DFT results

Formula; Space group; System; Method; Remark; Result
tantalum-doped MoS2 with a dopant concentration of 10^18.5 cm⁻³, annealed at 675 °C after growth at 800 °C, an anion share of 0.8 and a hydrogen partial pressure of 10^−4 bar; -; -; r²SCAN; hydrogen from H2 or its compound with the anion, whichever gives it the lower chemical potential; "log₁₀ of the valence-band hole concentration in cm⁻³ 18.02; common logarithm of the solubility per cubic centimeter 20.68; chemical potential excess over saturation -1.01 eV"
zinc ejected from its lattice site in GaN under an applied strain of −1%; -; -; DFT-PBEsol; -; "Frenkel pair energy 8.24 eV; pair relaxation volume ΔV_rel 11.9 Å3"
WMoB6; R3m; (10-14) surface; DFT (r2SCAN); -; γ_surf 3.30 J m⁻²
AcCaI3Te; P21/m, No. 11; (001) slab; r²SCAN+rVV10; -; γ_surf 0.17 J m⁻²
PbPtS2; P4bm, No. 100; spin-restricted; DFT (r2SCAN); -; volume 22.2 Å^3/atom
LiMgPtSb; F-43m; -; r²SCAN+rVV10; -; volume 17.1 Å^3/atom
H2NaO4V; Pbcn, No. 60; -; DFT (r2SCAN); -; net magnetic moment μ 0.00 μB per atom
WS2 grown at 700 °C with anion share 1, incorporating 20% MoS2 and 10^16 niobium atoms per cm³; -; -; r²SCAN; an upper limit; log₁₀ of the charge carried by compensating defects in e per cm³ 12